| Crystal | Symmetry | System | Theory | Result |
|---|---|---|---|---|
| Zr4GaPN2 | P-6m2 | O_N, 1/8 substitution | r²SCAN-L | D(E) averaged from about 0.4 eV below to about 0.4 eV above EF 0.344 states/eV per atom |
| ordered Hf0.5Zr0.5RuCo4 | P-4m2 | - | PBEsol | D(E) averaged from about 0.4 eV below to about 0.4 eV above EF 1.292 states/eV per atom; DOS spin polarization near EF -46.12 %; largest single-site spin moment (m_max) 1.438 μ_B; formation energy referenced to the F-43m phases of ZrRuCo4 and HfRuCo4 -0.065 meV/atom |
| hafnium tantalum tin sulfide HfTaSn2S8 | C2/m | Al_Sn, 1/4 substitution | rVV10 | D(E) averaged from about 0.4 eV below to about 0.4 eV above EF 0.372 states/eV per atom |
| Mo-Pd compound Mo3Pd13 | Amm2 | neutral Pd_Mo (next to 1 Mo and 11 Pd), 32 atoms per supercell | r2SCAN | D(E) averaged from about 0.4 eV below to about 0.4 eV above EF 0.915 states/eV per atom |
| YPt5Pd2 | Pbam | Au substituting for Pd, 1 in 8 | optB88-vdW | D(E) averaged from about 0.4 eV below to about 0.4 eV above EF 1.016 states/eV per atom |
| NaCl-type InAs | - | Si_As, 1/16 substitution | HSE06 | D(E) averaged from about 0.4 eV below to about 0.4 eV above EF 0.475 states/eV per atom |
| TaFeGe | P63mc | Nb substituting for Ta, 1 in 12 | r²SCAN+rVV10 | D(E) averaged from about 0.4 eV below to about 0.4 eV above EF 0.430 states/eV per atom; DOS spin polarization near EF -35.18 %; total spin magnetic moment of the cell 18.58 μ_B; largest single-site spin moment (m_max) 1.900 μ_B |
| Pt-Al compound Pt2Al3 | P-3m1 | Sc_Al (6-fold site), 1/18 substitution | optB88-vdW | D(E) averaged from about 0.4 eV below to about 0.4 eV above EF 0.215 states/eV per atom |